Simulation summary

[AM05] TiSiO4 (titanium orthosilicate) [F-43m], initial structure: F-43m (remark: doubtful): hole mass (harmonic mean over directions) = 1.653 m_e
[PBEsol+U] ordered Hf0.75Zr0.25O2 [P-43m] (remark: doubtful): hole mass (harmonic mean over directions) = 1.933 m_e
[PBE] Ti2ZrPb3O9 [Cmm2], shear strain of +2.25% between the [010] and [100] directions (remark: doubtful): hole mass (harmonic mean over directions) = 0.610 m_e
[LDA] HfGeO4 [P-4m2] (remark: doubtful): hole mass (harmonic mean over directions) = 1.671 m_e
[LDA] ScGaO3 [R32] (remark: doubtful): hole mass (harmonic mean over directions) = 1.387 m_e
[LDA] Al3GaO6 [R3]: hole mass (harmonic mean over directions) = 1.717 m_e
[r²SCAN] ordered Mg0.5Cd0.5S0.25Se0.25Te0.5 [Pmm2], +0.5% biaxial strain parallel to (001) (remark: doubtful): hole mass (harmonic mean over directions) = 0.372 m_e
[PBEsol] RuTiTe [F-43m], +3% biaxial strain parallel to (111): hole mass (harmonic mean over directions) = 0.577 m_e, energy relative to the unstrained cell = 22.87 meV/atom, mean in-plane stress, positive in tension = 6.312 GPa
[PBE] Rb2FBr [P4/mbm], under uniaxial strain of +1% in the [100] direction (remark: doubtful): hole mass (harmonic mean over directions) = 1.126 m_e
[r²SCAN] GaIn2ScO6 [R3], -2% biaxial strain parallel to (0001) (remark: doubtful): hole mass (harmonic mean over directions) = 1.344 m_e
[r²SCAN] defect chalcopyrite cadmium selenogallate: hole mass (harmonic mean over directions) = 0.367 m_e
[r²SCAN] spinel cobalt rhodium oxide, ε_biax = +2% in the (001) plane, all other strains zero (remark: doubtful): hole mass (harmonic mean over directions) = 1.464 m_e, energy relative to the unstrained cell = 10.67 meV/atom
[PBE] Li6NI3 [I4/m]: hole mass (harmonic mean over directions) = 1.505 m_e
[PBE+D3(BJ)] Re3S4Cl [P-1], +1.5% biaxial strain parallel to (001): hole mass (harmonic mean over directions) = 0.808 m_e, energy relative to the unstrained cell = 3.659 meV/atom, mean in-plane stress, positive in tension = 1.923 GPa
[RPBE] Mg5ZnO6 [P2/m]: hole mass (harmonic mean over directions) = 1.293 m_e
[rVV10] CdPbPF [P4/nmm] (remark: doubtful): hole mass (harmonic mean over directions) = 0.677 m_e